DFT results

| compound | symmetry | system | functional | result |
|---|---|---|---|---|
| trigonal TaYN$_2$O | #154 | - | DFT (r2SCAN) | volume 12.5 Å^3/atom |
| tetragonal Nb$_9$Ta | #123 | ε$_{biax}$ = +2% in the (001) plane | hybrid DFT (HSE06) | computed bandgap 0.00 eV |